First-principles data

## ScLuAl2O6 in P-3m1, at 5 GPa
PET-OMat-S (machine-learned potential) results
volume: 11 Å³/atom

## ordered AlSe0.5S0.5 in P-6m2, +0.75% biaxial strain in the (0001) plane
MACE-MPA-0+D3(BJ) (machine-learned potential) results
volume: 23 Å³/atom

## BaPbHf2O6 in Amm2
MACE-MPA-0+D3(BJ) (machine-learned potential) results
volume: 15 Å³/atom

## MgZnSn2O6 in R3, +1% biaxial strain in the (11-20) plane
SevenNet-0 (machine-learned potential) results
volume: 12 Å³/atom

## RuCoSi4 in P4/mmm, at 4 GPa
PBEsol results
volume: 13 Å³/atom

## ScZn2Se3F in P-6m2, at 8 GPa
PBE results
volume: 17 Å³/atom

## Nb4TiN5 in I4/mmm, +1% biaxial strain in the (100) plane
r²SCAN+D3(BJ) results
volume: 11 Å³/atom

## ZrW3TiC5 in R3m, -1.2% biaxial strain in the (0001) plane
SevenNet-0 (machine-learned potential) results
volume: 11 Å³/atom